First-principles data

Compound  Space group  System  Method  Remark  Volume [A^3/atom]
orthorhombic SnGeHfSiO8  Imm2, No. 44  -  r2SCAN  -  10.4
tetragonal PdTi2GeSi2  P4mm, No. 99  under 4 GPa  r2SCAN  -  14.8
hexagonal CrWN2  P63/mmc, No. 194  -  PBEsol  doubtful  9.1
cubic Be4TeS7  F-43m, No. 216  -  PBE  -  20.2